Formula, Symmetry, Method, Volume per atom [Å³ per atom]
NaAg2AlF6, R-3, r²SCAN0, 12
HfTi2GeO8, Pmmm, DFT-PBEsol, 11